First-principles data

orthorhombic PdF₂ [Pbcn]
functional: DFT-HSE06
enthalpy of formation: -1.38 eV per atom
expt.: PdF2 (phase not stated): formation enthalpy = -112 kcal/mol, or -1.62 eV/atom (298 K)

orthorhombic PoTe₂ [Pnnm]
functional: r2SCAN+rVV10
total magnetic moment per atom: 0.00 μ_B/atom